When Rb2NaLiO2 in Ibam is calculated with r2SCAN+rVV10, the hole mass (along c) is 2.4 m_e, the hole mass (along a) is 4.1 m_e and the hole mass (along b) is 23 m_e.
When Cs3LiNp3S8 in No. 166 is calculated with r2SCAN+rVV10, the hole mass (in the ab plane) is 6.7 m_e and the hole mass (along c) is 26 m_e.
We ran r2SCAN on Pb6B10O21 in P-1 and found that its hole mass (at 11° from the normal to the bc plane) is 0.69 m_e, its hole mass (at 4° from b) is 2.5 m_e and its hole mass (at 4° from the normal to the ab plane) is 14 m_e.
We ran r2SCAN+U on CuMnV4O12 in No. 5 and found that its hole mass (at 17° from c) is 11 m_e, its hole mass (along b) is 22 m_e and its hole mass (at 17° from the normal to the bc plane) is 31 m_e.